{"compound": "V-Co compound V5Co", "space_group": "P4/mmm", "method": "PBEsol", "lowest zone-centre optic mode frequency (negative when imaginary) [cm^-1]": 98.31}
{"compound": "Mo-Ru compound Mo2Ru", "space_group": "P-3m1", "method": "HSE06", "lowest zone-centre optic mode frequency (negative when imaginary) [cm^-1]": -81.57}
{"compound": "orthorhombic perovskite BaTiO3", "system": "+1.5% [010]/[001] shear strain", "observed": "unstrained BaTiO3 (P4mm): electronic permittivity 5.76 (square of refractive index); unstrained BaTiO3 (orthorhombic, Amm2): refractive index 2.395 (at 589 nm, least principal value)", "method": "PBEsol", "lowest zone-centre optic mode frequency (negative when imaginary) [cm^-1]": -72.17, "ε_∞ (isotropic average)": 6.061, "long-wavelength index of refraction (isotropic average)": 2.462}
{"compound": "ordered Sn0.5Ge1.5C", "space_group": "P3m1", "system": "P = 5 GPa", "method": "LDA", "lowest zone-centre optic mode frequency (negative when imaginary) [cm^-1]": 67.67}